With BEEF-vdW, we obtain for Mg3Y3PtAuAl (P-6) a formation enthalpy of -0.63 eV atom⁻¹.

With HSE06, we obtain for LaLuV2O8 (I-4m2) a theoretical direct band gap of 4.495 eV.

With PBEsol, we obtain for MnFePtCo (Imm2) (-2.4% uniaxial strain along [100]) a density of electronic states g(E) within roughly 0.4 eV on either side of the Fermi level of 1.310 states/eV per atom, a largest local spin magnetic moment μ_spin of 2.497 μB, an E(ε) − E(0) of 4.081 meV atom⁻¹ and a uniaxial tensile stress (negative in compression) of -4.506 GPa.

With r2SCAN+rVV10, we obtain for BaClI (C2/m) a volume per atom of 41.4 Å^3/atom.